| crystal | symmetry | system | functional | remark | result | experiment |
|---|---|---|---|---|---|---|
| Tl2MnGeTe4 | I-42m | tin on the germanium site (SnGe), 1 out of 4 | PBE | - | computed E_LUMO − E_HOMO 0.032 eV | - |
| Cu2ZnSnSe4 | I-42m | Hg substituting for Cu, 1 in 8 | PBEsol | - | length of lattice vector a 5.740 Å; unit-cell parameter c 11.37 Å; mean dopant-site bond length (CN = 4) 2.638 Å; change in cell volume per atom 2.968 % | - |
| In3GaP4 | Cm | neutral Ga-on-In antisite (site 2 of 3), 32-atom cell | PBE | - | average outward relaxation of the first-neighbor shell around the defect -0.121 Å; largest host-atom relaxation distance 0.140 Å | - |
| Mg2SSe | R3m | - | r2SCAN | doubtful: it includes the strain energy of another functional's geometry | E_form -1.55 eV per atom | - |
| La4BiSb3 | Pm-3m | neutral bismuth antisite on the antimony site (BiSb), 32-atom supercell, elemental reference states | PBE+D3(BJ) | doubtful: it includes the strain energy of another functional's geometry | formation energy 0.37 eV | - |
| NbSiC2 | P3m1 | neutral Nb vacancy (site 1 of 2), 32-atom cell | LDA | - | density of states within about 0.4 eV of the Fermi energy 0.243 states/eV per atom | - |
| Al2Ga2AsPSb2 | Pm | - | PET-OMat-S (machine-learned potential) | - | bulk modulus B0 55 GPa | - |
| Mn6FeCu | Pm-3 | - | PBE | doubtful | density of states within about 0.4 eV of the Fermi energy 1.475 states/eV per atom | - |
| AlCu(110) surface | P4/mmm | 11.8 Å slab | PBEsol | - | workfunction 4.53 eV | - |
| MgTa2O6 | Pmn21 | neutral vacancy on the tantalum sublattice (VTa), 36-atom supercell, elemental reference states | PBE | doubtful: it includes the strain energy of another functional's geometry | formation energy 17.07 eV | - |
| GeBi2Se4 | R3m | lithium on the germanium site (LiGe), 1 out of 4 | r²SCAN+rVV10 | - | total spin moment per cell 0.999 Bohr magnetons; highest spin moment of any atom 0.194 Bohr magnetons | - |
| GaVC2 | P63mc | Hg substituting for Ga, 25% Hg | PBE | doubtful | total spin moment per cell 0.120 Bohr magnetons; highest spin moment of any atom 0.063 Bohr magnetons | - |
| HfSnS4 | Imma | (110) surface, 5.1 Å film | HSE06@PBE | - | ionization energy 6.62 eV | - |
| YTaO4 | P2/c | (010) surface, 5.4 Å film | PBEsol | - | ionization energy 7.49 eV | - |
| Cu2Sb-type MnAlGe(100) surface | - | 9.6 Å slab | PBEsol | - | specific surface energy 1.66 J/m^2 | - |
| AgTiGe | P-62m | (10-10) surface, 17.5 Å film | PET-OMat-S (machine-learned potential) | - | specific surface energy 1.25 J/m^2 | - |
| LaSbO4 | Cmc21 | - | SevenNet-0 (machine-learned potential) | - | bulk modulus B0 125 GPa | - |
| antifluorite K2Se | - | - | SevenNet-l3i5+D3(BJ) (machine-learned potential) | - | bulk modulus B0 18 GPa | - |
| LiC | Immm | gallium on the carbon site (GaC), 1 out of 16 | PBE | doubtful: it includes the strain energy of another functional's geometry | ΔE_sub 3.82 eV | - |
| 4H diamond (C) | P63/mmc | (0001) surface, 12.4 Å film, hydrogen-capped | PW91 | - | CBM depth below vacuum 0.92 eV | - |
| LiAlO2(001) surface | P41212 | 14.1 Å slab | RPBE | - | ionization energy 6.21 eV | - |
| MgPdO2 | R-3m | (10-10) surface, 4.4 Å film | r2SCAN | - | density of states within about 0.2 eV of the Fermi energy 0.652 states/eV per atom | - |
| Hf4CN2 | I4/mmm | sulfur on the nitrogen site (SN), 1 out of 10 | r2SCAN | - | density of states within about 0.4 eV of the Fermi energy 0.404 states/eV per atom | - |
| Pb2STe | P3m1 | - | PBEsol | - | length of lattice vector a 4.257 Å; unit-cell parameter c 7.596 Å; crystallographic density Dx 7.998 g/cm³; mean nearest-neighbour distance 3.021 Å; smallest interatomic separation 2.926 Å | - |
| W2Mo(001) surface | I4/mmm | 4.7 Å slab | PBEsol | - | workfunction 4.31 eV | - |
| SnSiO4 | Pnc2 | - | rigid-ion Morse (force field) | - | shear modulus (VRH average) 106.7 GPa; VRH-averaged elastic modulus E 266.2 GPa; highest phonon frequency at q = 0 for the cell used in the calculation 956.5 cm-1; Poisson's ratio (Voigt–Reuss–Hill average) 0.247; aggregate compressional wave velocity VP 7.572 km s⁻¹; aggregate shear-wave velocity VS 4.388 km s⁻¹ | - |
| pyrite-type SnO2 | Pa-3 | - | LDA | - | shear modulus (VRH average) 117.1 GPa; VRH-averaged elastic modulus E 297.1 GPa; C11 361.2 GPa; C12 140.6 GPa; C44 121.8 GPa; Poisson's ratio (Voigt–Reuss–Hill average) 0.269 | SnO2 (P42/mnm): Young's modulus 263 GPa (298 K), Poisson's ratio 0.291 (polycrystal, 293 K); SnO2 (rutile, P42/mnm): shear modulus 101.8 GPa |
| Pd2AuSn2(11-20) surface | P3m1 | 4.4 Å slab | WC | doubtful | density of states within about 0.2 eV of the Fermi energy 0.509 states/eV per atom | - |
| WPt | P4/mmm | - | PBE | - | length of lattice vector a 2.739 Å; unit-cell parameter c 4.149 Å; crystallographic density Dx 20.22 g/cm³; mean nearest-neighbour distance 2.739 Å; smallest interatomic separation 2.739 Å | - |
| CrB-type YGe(010) surface | - | 16.1 Å slab | PBE | - | density of states within about 0.2 eV of the Fermi energy 0.573 states/eV per atom | - |
| GaAlSe3 | Cm | - | PET-MAD-S 1.6+D3(BJ) (machine-learned potential) | - | volume 22.2 Å³/atom | - |
| BaCuP | P63/mmc | - | RPBE | - | density of states within about 0.4 eV of the Fermi energy 0.222 states/eV per atom | - |